Simulation summary

Compound & System & Method & Remark & Energy of the pre-reaction complex relative to the gas-phase molecule and the bare glass [eV] \\
\hline
amorphous ZrSiO4 & reaction Zr-O + NH3 → Zr-NH2 + H-O of one molecule with one Zr-O bond, at one 1.99 Å bond picked as typical, with the attacked Zr bonded to 6 O, and the leaving O to 3 Zr at angles of 107° and 119° to the bond & PBE0-D3(BJ) on r2SCAN+rVV10 geometries & not checked against measurements; a learned potential made the glass; other bonds change too; the search is unsure in glasses with a metal & 0.13 \\
amorphous organosilica (SiCOH) with a quarter of its siloxane linkages replaced by Si-CH$_2$-Si (represented by Si$_{32}$C$_{16}$O$_{48}$H$_{32}$) & reaction Si-O + CH3OH → Si-OCH3 + H-O of one molecule with one Si-O bond, at one 1.64 Å bond picked for a low transition state, with the attacked Si bonded to 3 O and 1 C, and the leaving O to 2 Si at an angle of 131° to the bond & r2SCAN on r2SCAN+rVV10 geometries & not checked against measurements; the glass is a bond-switching model & -0.31 \\
hydrogenated amorphous silicon-carbon alloy (a-SiC:H) with 42 at.% H (model composition Si$_{40}$C$_{44}$H$_{60}$) & reaction Si-CH3 + HBr → Si-Br + CH4 of one molecule with one Si-CH3 bond, at one 1.87 Å bond picked for a low transition state, with the attacked Si bonded to 1 H and 3 C, and the leaving C to 3 H and 1 Si at angles of 107°, 112° and 114° to the bond & r2SCAN on r2SCAN+rVV10 geometries & not checked against measurements; the glass is a bond-switching model & 0.40 \\
non-crystalline silicon oxycarbide containing 9 atom % C but no H (simulation cell Si$_{42}$C$_{10}$O$_{64}$) & reaction Si-O + CH3OH → Si-OCH3 + H-O of one molecule with one Si-O bond, at one 1.63 Å bond picked as typical, with the attacked Si bonded to 4 O, and the leaving O to 2 Si at an angle of 134° to the bond & rev-vdW-DF2 on r2SCAN+rVV10 geometries & not checked against measurements; the glass is a bond-switching model & -0.58 \\
glassy MgAl$_2$O$_4$ & reaction Mg-O + HF → Mg-F + H-O of one molecule with one Mg-O bond, at one 1.96 Å bond picked for a low transition state, with the attacked Mg bonded to 5 O, and the leaving O to 2 Al and 1 Mg at angles of 109° and 133° to the bond & r2SCAN on r2SCAN+rVV10 geometries & not checked against measurements; a learned potential made the glass; other bonds change too; the search is unsure in glasses with a metal & -0.43 \\
glassy Al$_3$O$_3$N & reaction Al-N + NH3 → Al-NH2 + H-N of one molecule with one Al-N bond, at one 1.91 Å bond picked as typical, with the attacked Al bonded to 1 O and 3 N, and the leaving N to 4 Al at angles of 87°, 113° and 114° to the bond & rev-vdW-DF2 on r2SCAN+rVV10 geometries & not checked against measurements; a learned potential made the glass; other bonds change too; the search is unsure in glasses with a metal & 2.00 \\
Si$_{28}$B$_6$P$_4$O$_{75}$ model of BPSG with three B and two P for every 14 Si & reaction Si-O + CH3OH → Si-OCH3 + H-O of one molecule with one Si-O bond, at one 1.64 Å bond picked for a low product, with the attacked Si bonded to 4 O, and the leaving O to 1 P and 1 Si at an angle of 137° to the bond & r2SCAN on r2SCAN+rVV10 geometries & not checked against measurements; the glass is a bond-switching model & -0.26 \\
silicon (amorphous, hydrogenated, 10 at.% H, cell formula H$_{12}$Si$_{108}$) & reaction Si-Si + CH3OH → Si-OCH3 + H-Si of one molecule with one Si-Si bond, at one 2.47 Å bond picked for a low transition state, with the attacked Si bonded to 4 Si, and the leaving Si to 4 Si at angles of 102°, 104° and 135° to the bond & PBE0-D3(BJ) on r2SCAN+rVV10 geometries & not checked against measurements; a learned potential made the glass; other bonds change too; some cells of the glass have a lower form & -0.61 \\
glassy InGaZnO$_4$ & reaction Zn-O + CH3OH → Zn-OCH3 + H-O of one molecule with one Zn-O bond, at one 1.99 Å bond picked as typical, with the attacked Zn bonded to 5 O, and the leaving O to 3 Zn and 1 Ga at angles of 101°, 105° and 132° to the bond & r2SCAN on r2SCAN+rVV10 geometries & not checked against measurements; a learned potential made the glass; other bonds change too; the search is unsure in glasses with a metal & 3.88 \\
glassy GeO$_2$ & reaction Ge-O + HBr → Ge-Br + H-O of one molecule with one Ge-O bond, at one 1.75 Å bond picked as typical, with the attacked Ge bonded to 4 O, and the leaving O to 2 Ge at an angle of 135° to the bond & rev-vdW-DF2 on r2SCAN+rVV10 geometries & not checked against measurements; a learned potential made the glass & -0.45 \\
glassy As$_2$Se$_3$ & reaction Se-Se + H2O → Se-OH + H-Se of one molecule with one Se-Se bond, at one 2.31 Å bond picked as typical, with the attacked Se bonded to 1 Se and 1 As, and the leaving Se to 1 Se and 1 As at an angle of 103° to the bond & rev-vdW-DF2 on r2SCAN+rVV10 geometries & not checked against measurements; a learned potential made the glass & -0.49 \\
glassy GeSe & reaction Ge-Se + HCl → Ge-Cl + H-Se of one molecule with one Ge-Se bond, at one 2.55 Å bond picked for a low transition state, with the attacked Ge bonded to 2 Se, and the leaving Se to 2 Ge at an angle of 107° to the bond & r2SCAN+rVV10 & not checked against measurements; a learned potential made the glass & 0.05 \\
glassy Nb$_2$O$_5$ & reaction Nb-O + HF → Nb-F + H-O of one molecule with one Nb-O bond, at one 2 Å bond picked as typical, with the attacked Nb bonded to 6 O, and the leaving O to 2 Nb at an angle of 163° to the bond & r2SCAN+rVV10 & not checked against measurements; a learned potential made the glass; other bonds change too; the search is unsure in glasses with a metal & -0.86 \\
phosphosilicate glass with one P to eight Si (modelled as Si32P4O74) & reaction P-O + HBr → P-Br + H-O of one molecule with one P-O bond, at one 1.56 Å bond picked as typical, with the attacked P bonded to 4 O, and the leaving O to 1 P and 1 Si at an angle of 127° to the bond & r2SCAN+rVV10 & not checked against measurements; the glass is a bond-switching model & -0.22 \\
amorphous Hf2Si2O5N2 & reaction Si-O + NH3 → Si-NH2 + H-O of one molecule with one Si-O bond, at one 1.6 Å bond picked as typical, with the attacked Si bonded to 2 O and 2 N, and the leaving O to 1 Si and 2 Hf at angles of 94° and 154° to the bond & r2SCAN on r2SCAN+rVV10 geometries & not checked against measurements; a learned potential made the glass; other bonds change too; the search is unsure in glasses with a metal & 0.45 \\
SiO$_2$ (amorphous, Si:OH = 6:1, model formula Si$_{36}$O$_{75}$H$_6$) & reaction Si-O + H2S → Si-SH + H-O of one molecule with one Si-O bond, at one 1.63 Å bond picked for a low transition state, with the attacked Si bonded to 4 O, and the leaving O to 2 Si at an angle of 136° to the bond & r2SCAN on r2SCAN+rVV10 geometries & not checked against measurements; the glass is a bond-switching model & -0.11 \\
glassy SiO$_2$ of low density & reaction Si-O + H2 → Si-H + H-O of one molecule with one Si-O bond, at one 1.63 Å bond picked for a low transition state, with the attacked Si bonded to 4 O, and the leaving O to 2 Si at an angle of 125° to the bond & PBE0-D3(BJ) on r2SCAN+rVV10 geometries & not checked against measurements; the glass is a bond-switching model & -0.12 \\
amorphous SiCN:H with a hydrogen content of 21 at.% (simulation cell Si$_{46}$N$_{32}$C$_{26}$H$_{28}$) & reaction Si-C + HCl → Si-Cl + H-C of one molecule with one Si-C bond, at one 1.94 Å bond picked for a low transition state, with the attacked Si bonded to 2 N and 2 C, and the leaving C to 4 Si at angles of 85°, 91° and 134° to the bond & rev-vdW-DF2 on r2SCAN+rVV10 geometries & not checked against measurements; the glass is a bond-switching model; this glass's gap and easiest reactions may be those of defects & -0.59 \\
glassy GeS$_2$ & reaction S-S + NH3 → S-NH2 + H-S of one molecule with one S-S bond, at one 2.06 Å bond picked as typical, with the attacked S bonded to 1 S and 1 Ge, and the leaving S to 1 S and 1 Ge at an angle of 94° to the bond & r2SCAN+rVV10 & not checked against measurements; a learned potential made the glass; other bonds change too; includes a lasting rearrangement of the glass & -0.33 \\
amorphous Ga2O3 & reaction Ga-O + NH3 → Ga-NH2 + H-O of one molecule with one Ga-O bond, at one 1.78 Å bond picked for a low transition state, with the attacked Ga bonded to 4 O, and the leaving O to 2 Ga at an angle of 140° to the bond & r2SCAN+rVV10 & not checked against measurements; a learned potential made the glass; other bonds change too; the search is unsure in glasses with a metal & -0.22 \\
glassy Zn$_2$SiO$_4$ & reaction Zn-O + H2 → Zn-H + H-O of one molecule with one Zn-O bond, at one 1.87 Å bond picked as typical, with the attacked Zn bonded to 4 O, and the leaving O to 1 Si and 2 Zn at angles of 111° and 127° to the bond & PBE0-D3(BJ) on r2SCAN+rVV10 geometries & not checked against measurements; a learned potential made the glass; the search is unsure in glasses with a metal & -0.11 \\
glassy HfSiO$_4$ & reaction Si-O + H2S → Si-SH + H-O of one molecule with one Si-O bond, at one 1.61 Å bond picked for a low transition state and for a low product, with the attacked Si bonded to 4 O, and the leaving O to 1 Si and 1 Hf at an angle of 137° to the bond & PBE0-D3(BJ) on r2SCAN+rVV10 geometries & not checked against measurements; a learned potential made the glass; other bonds change too; the search is unsure in glasses with a metal & -0.42 \\
glassy LaAlO$_3$ & reaction Al-O + NH3 → Al-NH2 + H-O of one molecule with one Al-O bond, at one 1.76 Å bond picked as typical, with the attacked Al bonded to 4 O, and the leaving O to 2 Al and 1 La at angles of 120° and 134° to the bond & PBE0-D3(BJ) on r2SCAN+rVV10 geometries & not checked against measurements; a learned potential made the glass; other bonds change too; the search is unsure in glasses with a metal & 1.65 \\
glassy TiO$_2$ & reaction Ti-O + H2S → Ti-SH + H-O of one molecule with one Ti-O bond, at one 1.88 Å bond picked for a low transition state, with the attacked Ti bonded to 6 O, and the leaving O to 3 Ti at angles of 94° and 131° to the bond & rev-vdW-DF2 on r2SCAN+rVV10 geometries & not checked against measurements; a learned potential made the glass; other bonds change too; the search is unsure in glasses with a metal; includes a lasting rearrangement of the glass & 0.35 \\
amorphous ZnSnO3 & reaction Sn-O + NH3 → Sn-NH2 + H-O of one molecule with one Sn-O bond, at one 1.96 Å bond picked for a low transition state, with the attacked Sn bonded to 5 O, and the leaving O to 1 Sn and 2 Zn at angles of 110° and 112° to the bond & PBE0-D3(BJ) on r2SCAN+rVV10 geometries & not checked against measurements; a learned potential made the glass; other bonds change too; the search is unsure in glasses with a metal; includes a lasting rearrangement of the glass & 0.56 \\
glassy Zr$_2$Al$_2$O$_7$ & reaction Al-O + H2 → Al-H + H-O of one molecule with one Al-O bond, at one 1.81 Å bond picked for a low product, with the attacked Al bonded to 5 O, and the leaving O to 2 Al and 1 Zr at angles of 104° and 136° to the bond & PBE0-D3(BJ) on r2SCAN+rVV10 geometries & not checked against measurements; a learned potential made the glass; the search is unsure in glasses with a metal & 0.79 \\
low-k organosilicate glass (SiCOH) with a 1:3 CH3:Si ratio (Si$_{30}$C$_{10}$O$_{55}$H$_{30}$ supercell) & reaction Si-O + CH3OH → Si-OCH3 + H-O of one molecule with one Si-O bond, at one 1.62 Å bond picked as typical, with the attacked Si bonded to 4 O, and the leaving O to 2 Si at an angle of 136° to the bond & r2SCAN+rVV10 & not checked against measurements; the glass is a bond-switching model & -0.06 \\
glassy Si$_4$O$_5$N$_2$ & reaction Si-O + HBr → Si-Br + H-O of one molecule with one Si-O bond, at one 1.64 Å bond picked as typical, with the attacked Si bonded to 3 O and 1 N, and the leaving O to 2 Si at an angle of 117° to the bond & PBE0-D3(BJ) on r2SCAN+rVV10 geometries & not checked against measurements; a learned potential made the glass & 1.27 \\
glassy HfAl$_2$O$_5$ & reaction Hf-O + H2 → Hf-H + H-O of one molecule with one Hf-O bond, at one 2.07 Å bond picked for a low product, with the attacked Hf bonded to 7 O, and the leaving O to 2 Al and 1 Hf at angles of 103° and 104° to the bond & r2SCAN+rVV10 & not checked against measurements; a learned potential made the glass; the search is unsure in glasses with a metal & 0.54 \\
glassy TeO$_2$ & reaction Te-O + NH3 → Te-NH2 + H-O of one molecule with one Te-O bond, at one 1.99 Å bond picked as typical, with the attacked Te bonded to 4 O, and the leaving O to 2 Te at an angle of 126° to the bond & r2SCAN on r2SCAN+rVV10 geometries & not checked against measurements; a learned potential made the glass & 0.03 \\
glassy SnO$_2$ & reaction Sn-O + CH3OH → Sn-OCH3 + H-O of one molecule with one Sn-O bond, at one 1.92 Å bond picked for a low transition state, with the attacked Sn bonded to 6 O, and the leaving O to 2 Sn at an angle of 140° to the bond & r2SCAN on r2SCAN+rVV10 geometries & not checked against measurements; a learned potential made the glass; other bonds change too; the search is unsure in glasses with a metal & 1.00 \\
glassy WO$_3$ & reaction W-O + NH3 → W-NH2 + H-O of one molecule with one W-O bond, at one 1.69 Å bond picked as typical, with the attacked W bonded to 6 O, and the leaving O to 1 W & r2SCAN on r2SCAN+rVV10 geometries & not checked against measurements; a learned potential made the glass; other bonds change too; its cells are open ones, with large voids; the search is unsure in glasses with a metal & -1.14 \\